compound, system, method, remark, binding energy E_b of the oxygen 1s level with respect to the vacuum level of the surface without adsorbates (calibrated to one measured line) [eV], ΔBE(O 1s) vs. the substrate peak [eV]
α-cristobalite SiO2(101) with 4.9 single silanols per nm², "surface O atom (bonded to H and Si, and to V of the adsorbate; donating an H bond to O; 0.3 Å below the adsorbate-free surface's top heavy atom) beside intact adsorbed VOCl3, coverage 0.61 per nm²", HSE06 ΔSCF on r2SCAN+rVV10 geometries, "its lab check passed, but had no case like this", 538.97, 1.02